Simulation summary

Compound; Space group; Theory; Largest persistent d-electron local moment in the paramagnet [μ_B]; Largest equal-time local magnetic moment of any d shell [μ_B]; m*/m_band
Ru2AuGa4; I4/mmm; PBEsol+DMFT; 0.142; 1.458; 1.141